First-principles data

r2SCAN+rVV10 predicts that a gold dopant on a germanium site in Ge4Se3S in P-1 (ordered alloy, Wyckoff 2i, site coordination 1 S + 2 Se, d_avg = 2.53 Å) has a r_min(Au–S), charge state q = 0 of 2.33 Å, an Au displacement from the ideal lattice site, charge state 0 of 0.86 Å, a r_min(Au–S), charge state q = -1 of 2.43 Å, an Au displacement from the ideal lattice site, charge state -1 of 0.85 Å, a r_min(Au–Ge), charge state q = -3 of 2.49 Å and an Au displacement from the ideal lattice site, charge state -3 of 0.36 Å.